First-principles data

According to r2SCAN molecular dynamics, the recoil ejection of Br from the surface of surface obtained by adding 1.7 HBr units per nm² to clean Si(100) with p(2×2) dimer buckling (single recoil event of 5.03 eV, outermost Br knocked outward at 0° to the surface normal, 1 Br-Si bond to the substrate, 1.18 nm² supercell at 0 K) has a kinetic energy of the Br along the normal (at 16.19 fs) of 4.19 eV, a kinetic energy of the Br along the normal (at 31.59 fs) of 3.17 eV, a kinetic energy of the Br along the normal (at 51.39 fs) of 2.16 eV, a kinetic energy of the Br along the normal (at 77.79 fs) of 1.32 eV, a kinetic energy of the Br along the normal (at 106.39 fs) of 0.96 eV and a kinetic energy of the Br along the normal (at 141.59 fs) of 0.76 eV.